Computed values

transition-state theory with Eckart tunneling on CCSD(T)//ωB97X-D3(BJ) run on gas-phase formation of SiH(NH2)3 and HCl from SiHCl(NH2)2 and NH3 by protonolysis (remark: the same calculation in ωB97M-V missed its lab check on rates) finished: log₁₀[k∞(100 °C)/(cm³ molec⁻¹ s⁻¹)] = -18.8, log₁₀[k∞(200 °C)/(cm³ molec⁻¹ s⁻¹)] = -17.9, log₁₀[k∞(300 °C)/(cm³ molec⁻¹ s⁻¹)] = -17.3, log₁₀[k∞(400 °C)/(cm³ molec⁻¹ s⁻¹)] = -16.8
transition-state theory with Eckart tunneling on PW6B95-D3(BJ)//ωB97X-D3(BJ) run on gas-phase formation of AlCl3 and CH4 from Al(CH3)Cl2 and HCl by protonolysis (remark: the same calculation in ωB97M-V missed its lab check on rates) finished: log₁₀[k∞(100 °C)/(cm³ molec⁻¹ s⁻¹)] = -15.4, log₁₀[k∞(200 °C)/(cm³ molec⁻¹ s⁻¹)] = -15.0, log₁₀[k∞(300 °C)/(cm³ molec⁻¹ s⁻¹)] = -14.7, log₁₀[k∞(400 °C)/(cm³ molec⁻¹ s⁻¹)] = -14.4
transition-state theory with Eckart tunneling on PW6B95-D3(BJ)//ωB97X-D3(BJ) run on gas-phase abstraction Rh(EtCp)(chd) + CH3 → Rh(cyclo[C(CHCH3)CHCHCHCH])(chd) + CH4, chd: 1,3-cyclohexadiene (remark: not checked against measurements) finished: log₁₀[k∞(100 °C)/(cm³ molec⁻¹ s⁻¹)] = -16.3, log₁₀[k∞(200 °C)/(cm³ molec⁻¹ s⁻¹)] = -15.7, log₁₀[k∞(300 °C)/(cm³ molec⁻¹ s⁻¹)] = -15.3, log₁₀[k∞(400 °C)/(cm³ molec⁻¹ s⁻¹)] = -14.9
transition-state theory with Eckart tunneling on PBE0-D3(BJ)//ωB97X-D3(BJ) run on gas-phase protolysis WH2Cp2 + CH3SH → WH2(CH3S)Cp + CpH (remark: the same calculation in ωB97M-V missed its lab check on rates; part of the path wasn't followed, so the barrier may be higher) finished: log₁₀[k∞(100 °C)/(cm³ molec⁻¹ s⁻¹)] = -31.6, log₁₀[k∞(200 °C)/(cm³ molec⁻¹ s⁻¹)] = -28.0, log₁₀[k∞(300 °C)/(cm³ molec⁻¹ s⁻¹)] = -25.7, log₁₀[k∞(400 °C)/(cm³ molec⁻¹ s⁻¹)] = -24.0
transition-state theory with Eckart tunneling on CCSD(T)//ωB97X-D3(BJ) run on gas-phase formation of Ti(CH3O)Cl3 and HCl from TiCl4 and CH3OH by protonolysis (remark: the same calculation in ωB97M-V missed its lab check on rates; its basis overbinds saddles with such heavy atoms, so the barrier is probably too low) finished: log₁₀[k∞(400 °C)/(cm³ molec⁻¹ s⁻¹)] = -15.5